compound, symmetry, method, result
orthorhombic La₆N₄Te, Cmcm, r²SCAN, calculated band gap in the presence of spin-orbit coupling 0.00 eV
orthorhombic FrHgPo, Immm, r²SCAN+rVV10 shifted to the HSE06 gap, direct absorption edge (α = 10 μm⁻¹) 1.44 eV